DFT results

We ran MACE-MPA-0 (machine-learned potential) on intermetallic Zr₂Al (#140) (remark: without LO-TO splitting) and found that its highest Γ-point phonon frequency is 237 cm-1.
When Ga₃AlAs₂Sb₂ (#156) is calculated with GGA-PBEsol (remark: without LO-TO splitting), the highest Γ-point phonon frequency is 345 cm-1.